Simulation summary

C2H6Cd in P2_1/c, monoclinic was studied in M08-SO, where its calculated band gap equals 6.8 eV.

Bi2Si3O9 in P6_3/m, hexagonal (at 8 GPa) was studied in evGW0@PBEsol, where its calculated smallest direct gap equals 5.555 eV.

Within r²SCAN0, C18H12P4 in P-1 (at 1 GPa) is found to have a calculated smallest direct gap of 1.919 eV.

Rh5Co in P-3m1 was studied in PBEsol, where its volume equals 13 Å³/atom.

Within MACE-MPA-0 (machine-learned potential), IrTl4S4 in C2/m, monoclinic (remark: without LO-TO splitting) is found to have a highest zone-center phonon frequency of 300 cm-1.

Within PBEsol, LaAgInGa2 in Imm2 is found to have a volume of 22 Å³/atom.

Pb5STe4 in R-3m, rhombohedral (+0.75% biaxial strain in the (11-20) plane) was studied in r2SCAN, where its calculated band gap equals 0.9 eV.

Al3B4N6As in R3m (-0.8% biaxial strain in the (0001) plane) was studied in TPSS, where its density of states within about 0.4 eV of the Fermi level equals 0.063 states/eV per atom, its energy relative to the unstrained cell equals 1.963 meV/atom and its mean in-plane stress, positive in tension equals -3.969 GPa.

Hg2ZnS2Se in Cmc2_1, orthorhombic was studied in LDA (remark: doubtful: it includes the strain energy of another functional's geometry), where its formation energy equals -0.4 eV/atom.

Within PBEsol, LiNbIrAl in F-43m is found to have a lattice constant a of 6.115 Å, a density of 9.266 g/cm³ and a mean distance to the nearest neighbour of 2.648 Å.

Within HSE06+D3(BJ), Sn3V2Te10 in C2/m, monoclinic is found to have a net magnetic moment of 0.2 μB/atom.

Within rVV10, MoNbS4 in Amm2 (remark: doubtful) is found to have an energy relative to the Pmmn order of 5.278 meV/atom.

Bi2Au2NaRb3 in Pm, monoclinic was studied in r2SCAN, where its calculated smallest direct gap equals 0.912 eV.

Fr4CuBr3 in Cmmm was studied in PET-MAD-S 1.6+D3(BJ) (machine-learned potential) (remark: doubtful: it relaxed to a cell whose proportions differ from the given one's by over 8%), where its formation energy equals -1.4 eV/atom.

Within rev-vdW-DF2, NiInNa2F8 in P2/m, monoclinic is found to have a formation energy of -2.4 eV/atom.

Sb2AlNAs2 in P-3m1 was studied in PBEsol, where its volume equals 19 Å³/atom.

Mg5Hg3S7Se in P3m1, trigonal (-2% biaxial strain in the (0001) plane) was studied in LDA, where its mean electron effective mass equals 0.14 m_e.

Within r²SCAN+D3(BJ), Se in R-3m (at 1.5 GPa) is found to have a refractive index at 193 nm of 1.547 and an extinction coefficient at 193 nm of 1.168. When Se (amorphous) at ambient pressure is measured, the refractive index is 2.45 (at about 1-5 um).

CuCa4O5 in I4/m, tetragonal was studied in r2SCAN, where its volume equals 13 Å³/atom.

Within PBEsol, Cu3Ni2Co2 in Imm2, orthorhombic (at 8 GPa) is found to have a longest distance from Ni to its first shell of neighbours of 2.473 Å and a change in volume of -3.535 %.

C12H6S6 in C2/c, monoclinic was studied in HSE06+D3(BJ), where its calculated band gap equals 1.7 eV.

Within r2SCAN, SnAg2S2Te in Cmc2_1, orthorhombic is found to have a volume of 27 Å³/atom.

C6H6IP in P2_1/m, monoclinic was studied in r²SCAN-L (remark: doubtful: it includes the strain energy of another functional's geometry), where its formation energy equals 0.0 eV/atom.

AlGa3In4Sb8 in P-4m2, tetragonal was studied in PET-OMat-S (machine-learned potential), where its shear modulus (Hill average) equals 21.38 GPa, its Young's modulus (Hill average) equals 54.42 GPa, its elastic constant C11 equals 72.72 GPa, its elastic constant C12 equals 17.12 GPa, its elastic constant C13 equals 30.52 GPa and its elastic constant C33 equals 57.43 GPa.

Zn2Cu9Ge in P4/mmm, tetragonal was studied in LDA, where its calculated band gap equals 0.0 eV.

Ni4Pt7 in P-1, triclinic was studied in TM (remark: doubtful: the average over energy may be far from the value at the Fermi level itself, and can even change the other way), where its density of states within about 0.4 eV of the Fermi level equals 1.266 states/eV per atom.

Within PET-MAD-S 1.6 (machine-learned potential), ZrHf3C3N in Amm2, orthorhombic is found to have a formation energy of -1.4 eV/atom.

Within PBEsol, InCu2Ni2Pd in P3m1, trigonal is found to have a volume of 13 Å³/atom.

Within DD-r²SCANH, C9H7N5 in P-1, triclinic is found to have a calculated band gap of 6.4 eV.

Within PBEsol, CaBaAsBr in R-3m, rhombohedral (remark: without LO-TO splitting) is found to have a highest zone-center phonon frequency of 202 cm-1.

Within r2SCAN, Nb7Cr in I4/mmm is found to have a volume of 17 Å³/atom.

GaAl4Zn3 in R-3m, rhombohedral (+2.4% shear strain between [1-100] and [11-20]) was studied in vdW-DF3-opt2, where its density of states within about 0.2 eV of the Fermi level equals 0.343 states/eV per atom.